| compound | symmetry | system | method | remark | ΔE_f [eV] |
|---|---|---|---|---|---|
| tetragonal Ag2Zn5Al | #139 | neutral silver-site vacancy (VAg), 32-atom cell, from the pure elements | r2SCAN+SOC | - | 0.2 |
| monoclinic Hg2Zn3Se5 | #8 | neutral zinc-on-mercury antisite (ZnHg), 30-atom cell, from the pure elements | HSE06 hybrid DFT | - | -1.1 |
| monoclinic YLuGe2O7 | #5 | neutral oxygen-site vacancy (VO) (site 2 of 4), 33-atom cell, from the pure elements | GGA-PBEsol | - | 3.9 |
| trigonal Ca6RhPt | #163 | neutral platinum-site vacancy (VPt), 32-atom cell, from the pure elements | r2SCAN+SOC | doubtful: it includes the strain energy of another functional's geometry | 2.1 |
| hexagonal SrCaNi4Sn2 | #187 | neutral calcium-site vacancy (VCa), 32-atom cell, from the pure elements | HSE06 hybrid DFT | doubtful: it includes the strain energy of another functional's geometry | 3.3 |
| monoclinic Zr2Se3Te | #12 | neutral tellurium-site vacancy (VTe), 36-atom cell, from the pure elements | r2SCAN+rVV10 | - | 2.5 |
| Mg7InSn2 | I4/mmm | neutral Mg-on-Sn antisite, 30-atom cell, from the pure elements | SevenNet-l3i5 (machine-learned potential) | doubtful: it relaxed to a cell whose proportions differ from the given one's by over 8% | 1.2 |
| cubic RuSeTe | #198 | neutral selenium-on-ruthenium antisite (SeRu), 24-atom cell, from the pure elements | GGA-PBEsol | - | 3.2 |